Calculated properties

| formula | system | theory | remark | result |
|---|---|---|---|---|
| SiH4 on the unhydroxylated, clean rutile TiO2(110) slab | molecularly adsorbed at 0.87 per nm² | rev-vdW-DF2//r²SCAN+rVV10 | not checked against measurements; depends on the slab's thickness; at best metastable, as a reacted form is lower in r2SCAN+rVV10 | adsorption energy, defined as E(adsorbate/surface) − E(surface) − E(free adsorbate) -0.40 eV |
| clean (11-20) surface of AlN | neutral P atom on N's site, in-plane supercell area of 1.07 nm² | r²SCAN+rVV10 | its k-points omit Γ, so the gap may be too wide | highest occupied level of the slab (with P in the fifth atomic layer, relative to vacuum) -5.66 eV; lowest unoccupied level of the slab (with P in the fifth atomic layer, relative to vacuum) -2.08 eV |
| gas-phase dissociation Si(iPr)F3⁻ → Si(iPr)F2 + F⁻ | - | ωB97M-V//ωB97X-D3(BJ) | not checked against measurements; the ion is at best metastable; a dipole-bound anion wouldn't show in this basis | D(0 K) 2.81 eV |
| the gas-phase dissociation VCl3(NCO) → VCl2(NCO) + Cl | - | ωB97M-V//ωB97X-D3(BJ) | not checked against measurements | bond strength (BDE, 0 K) 2.89 eV |
| gaseous Fe(OH)(Me-amd)⁺ | sextet, cation of: (N,N'-dimethylacetamidinato)(hydroxo)iron | PBE0-D3(BJ)//ωB97X-D3(BJ) | the quartet is spin-contaminated, so the true gap may differ much | electronic energy of the S = 3/2 state relative to the S = 5/2 state 0.45 eV |
| gas-phase dissociative ionization e⁻ + NiCp(allyl) → Ni(allyl)⁺ + Cp + 2 e⁻ | - | ωB97M-V//ωB97X-D3(BJ) | not checked against measurements | thermodynamic threshold (T = 0 K) 10.47 eV |
| tetragonal (P42/nmc) Hf0.25Zr0.75O2 with Ge on 3.12% of the cation sites | stress-free, one quasi-random Zr24Hf7GeO64 cell | DFT-r2SCAN | not checked against measurements | average ion-clamped dielectric constant ε_∞ 4.97 |
| single Mg atom on suspended single-layer InSe with one V_Se in the top face | - | RPBE on r²SCAN+rVV10 geometries | not checked against measurements; leaving the opening costs more; a lower state that displaces an atom of the sheet isn't counted | E_b for penetration through the sheet, from the most stable site 1.08 eV |